Computed values

With DFT-r2SCAN, we obtain for MnCo2 (P-3m1) a bulk modulus of 161 GPa. With r2SCAN+rVV10, we obtain for α-tin monoxide a bulk modulus of 46 GPa. In the lab, it shows a bulk modulus of 35 GPa. Calculations on ScCoSi (P-62m) with DFT-PBEsol yield a bulk modulus of 153 GPa. Calculations on lithium tin trichloride (R-3) with r2SCAN+rVV10 yield a bulk modulus of 20 GPa.